Crystal; Space group; System; Functional; Remark; log10 of the vacancy-to-host-atom ratio at which half of the hydrogen is trapped at 100 °C; log10 of the vacancy-to-host-atom ratio at which half of the hydrogen is trapped at 400 °C; log10 of the vacancy-to-host-atom ratio at which half of the hydrogen is trapped at 800 °C
titanium silicon carbide; P63/mmc, hexagonal; one H atom captured by the Si monovacancy; RPBE on rescaled r2SCAN geometries; not checked against measurements; -14.4; -8.1; -5.1